formula; symmetry; case; theory; remark; ionization potential (IP) [eV]
GaAl2N3(10-10) slab; P31m; d_slab = 14.1 Å; r2SCAN meta-GGA; -; 6.04
SnGe(10-10) slab; P63/mmc; 11.2 Å layer with hydrogen surface passivation; HSEsol; doubtful: this k-mesh is coarse for a metal; 4.69
magnesium silicide(111) slab; Fm-3m; d_slab = 3.7 Å; DFT-LDA; -; 3.80
Cd2ZnSeTe2(010) slab; Cmc21; d_slab = 11.4 Å; DFT (PBEsol); -; 5.36
Y6CoBr10(001) slab; P-1; d_slab = 8.4 Å; DFT (PBEsol); -; 3.90
Cs2AgGaCl6(110) slab; Fm-3m; d_slab = 14.3 Å; HSE06 hybrid DFT; -; 7.36
BeCd3S2Te2(11-20) slab; R3m; d_slab = 10.5 Å; HSE12; -; 6.06
WMoSSe3; Pmc21; free-standing 2D crystal, 1 ML; r2SCAN+D3(BJ); doubtful; 5.73
LiNbO3-type magnesium metastannate(11-20) slab; -; d_slab = 10.5 Å; DFT-LDA; -; 6.85
CuC4N2H4Cl2; -; free-standing 2D crystal; DFT (PBEsol); -; 5.30
CaMg5P4(11-20) slab; P-3m1; d_slab = 8.4 Å; DFT-LDA; -; 4.59
Rb2MgCdF6; Fm-3m; (110) surface, 11.9 Å film; BEEF-vdW; -; 7.16
TiGeN2O(010) slab; Cc; d_slab = 12.0 Å; r2SCAN meta-GGA; -; 5.42
europium(II) hydride(001) slab; Pnma; d_slab = 6.9 Å; DFT (PBEsol); -; 2.25
Na5InO4(010) slab; Pmmn; d_slab = 11.4 Å; r2SCAN meta-GGA; -; 3.75
Sc2Ag2SnS6(010) slab; C2/m; d_slab = 16.7 Å; HSE06 hybrid DFT; -; 5.63
LiLuSTe(11-20) slab; P3m1; d_slab = 10.2 Å; HSE06 hybrid DFT; -; 5.51
GdCuOSe(100) slab; P4/nmm; d_slab = 5.8 Å; r2SCAN meta-GGA; -; 3.43
PtSe2Br2; C2/m; free-standing 2D crystal, thickness of 2 layers; DFT-LDA; -; 6.07
LaSeO3F(001) slab; P21/m; d_slab = 6.7 Å; TASK; -; 5.92
CdSn3Se4(10-10) slab; R-3m; d_slab = 4.8 Å; HSE06 hybrid DFT; -; 4.69
Sb2SSeTe; -; neutral Se antisite on the S site (site 2 of 2) in a sheet, 20 atoms/cell; HSEsol; -; 5.38
CaLaCuTe3(010) slab; P21/m; d_slab = 8.6 Å; DFT (PBEsol); -; 4.63
BaZn2Bi2(10-11) slab; P-3m1; d_slab = 3.6 Å; DFT (PBEsol); -; 3.91
lead iodide; P3m1; free-standing 2D crystal, thickness of 3 layers; r2SCAN+rVV10; -; 6.47
LiFeSn2O6(001) slab; C2/c; d_slab = 11.0 Å; r2SCAN+rVV10; not the ground state; 6.79
BaAuSbSe3(010) slab; P21/m; d_slab = 8.1 Å; r2SCAN+SOC; -; 5.05
Na2LiRhH6(110) slab; Fm-3m; d_slab = 7.6 Å; DFT-LDA; -; 5.61
Ag3AuSe2; R32; (10-10) surface, 4.2 Å film; DFT-LDA; -; 5.57
CsLiPbSe2; C2/m; (110) surface, 8.6 Å film; MS1; -; 3.94
magnesium orthovanadate(0001) slab; R-3m; d_slab = 9.1 Å; r2SCAN meta-GGA; -; 7.28
PbSnSe2(100) slab; P4/nmm; d_slab = 4.4 Å; HSE06 hybrid DFT; -; 5.07